First-principles data

A nanosheet of ScAgP2Se6 (space group P-31c) (layer count 4) was studied in HISS (remark: doubtful: the cell may not be fully relaxed), where its VBM depth below vacuum equals 6.7 eV.
The (100) surface of Mo4Cr3 (space group I4/mmm) (4.5 Å film) was studied in PET-OMat-S (machine-learned potential), where its E_surf equals 3.0 J/m^2.
Within DFT (PBEsol), Y substituting for Ba (site 1 of 2) in BaTiO3 (space group C2221) (1 in 6) is found to have a calculated largest energy gap near the Fermi level of 2.203 eV and a calculated energy separation between the highest filled and lowest empty states of 0.000 eV. In the lab, undoped BaTiO3 (tetragonal, P4mm) shows a band gap of 3.3 eV.
A sheet of TaSe2 (space group R-3m) (2 layers) was studied in HSE06+D3(BJ), where its DOS within ~0.2 eV of E_F equals 0.472 states/eV per atom.
Within r2SCAN meta-GGA, the point defect Ga_In (site 1 of 4) in a sheet of In4Se3S (12.5% Ga substitution) is found to have an electron affinity (EA) of 4.3 eV.
Within DFT (PBEsol), the neutral point defect Ga_i in Ga3AlNP3 (space group P3m1) (pure-element reservoirs, 32-atom supercell) is found to have a formation energy of 1.7 eV.
Within PET-OMat-S (machine-learned potential), the neutral point defect Ta_Mo (next to 2 Mo and 6 W) in TaW8Mo3 (space group C2/m) (pure-element reservoirs, 36-atom supercell) is found to have a formation energy of -0.4 eV.
The (001) facet of K2RuBr6 (space group C2/m) (11.8 Å thick film) was studied in vdW-DF, where its DOS within ~0.2 eV of E_F equals 0.692 states/eV per atom, its spin polarisation of the electronic states near the Fermi level equals -99.97 % and its maximum local spin moment equals 1.345 μ_B.